{"compound": "SrMg₂Hg₆", "space_group": "Immm", "system": "(001) biaxial strain, ε = +3.6%", "method": "optB88-vdW", "density of states within about 0.2 eV of the Fermi level [states/eV per atom]": 0.335}
{"compound": "Co₂Pd₂Cu₃", "space_group": "Imm2", "system": "uniaxial strain ε = -1% along [100]", "method": "DFT-PBEsol", "density of states within about 0.2 eV of the Fermi level [states/eV per atom]": 1.027, "spin polarisation near the Fermi level [%]": -70.39, "largest spin moment on one atom [μB]": 1.826, "energy relative to the unstrained cell [meV/atom]": 0.810, "uniaxial stress, positive in tension [GPa]": -2.160}
{"compound": "WCr₄Al", "space_group": "F4̄3m", "method": "revTPSS", "density of states within about 0.2 eV of the Fermi level [states/eV per atom]": 0.564}
{"compound": "Zr₃Ir₂Cu", "space_group": "P4/mmm", "method": "DFT-PBEsol", "density of states within about 0.2 eV of the Fermi level [states/eV per atom]": 0.680}
{"compound": "InGaNSb", "space_group": "P3m1", "method": "DFT-PBEsol", "density of states within about 0.2 eV of the Fermi level [states/eV per atom]": 0.212}
{"compound": "Heusler InMnAu₂", "method": "DFT (LDA)", "density of states within about 0.2 eV of the Fermi level [states/eV per atom]": 0.413, "mean Fermi velocity [10⁵ m/s]": 7.861, "spin polarisation near the Fermi level [%]": -24.78, "largest spin moment on one atom [μB]": 3.709}
{"compound": "TiMoS₂Te₂", "space_group": "P3m1", "method": "v2-sregTM", "density of states within about 0.2 eV of the Fermi level [states/eV per atom]": 0.324}
{"compound": "TiPtTe₄", "space_group": "P2/m", "method": "LDA (VWN)", "density of states within about 0.2 eV of the Fermi level [states/eV per atom]": 0.647}
{"compound": "Ga₂NAs", "space_group": "R3m", "method": "DFT-r2SCAN", "density of states within about 0.2 eV of the Fermi level [states/eV per atom]": 0.110}
{"compound": "NbV2Si", "space_group": "Ama2", "system": "+1% biaxial strain in the (100) plane", "method": "DFT-r2SCAN", "density of states within about 0.2 eV of the Fermi level [states/eV per atom]": 1.352, "energy relative to the unstrained cell [meV/atom]": 3.876, "mean in-plane stress, positive in tension [GPa]": 3.378}
{"compound": "Cu4Al3", "space_group": "R3", "method": "AM05", "density of states within about 0.2 eV of the Fermi level [states/eV per atom]": 0.269}
{"compound": "MnFeSe₂", "space_group": "P4̄m2", "system": "+3% [001] uniaxial strain, lateral dimensions fixed", "method": "HSE06+D3(BJ)", "density of states within about 0.2 eV of the Fermi level [states/eV per atom]": 0.224, "spin polarisation near the Fermi level [%]": 91.63, "largest spin moment on one atom [μB]": 3.977}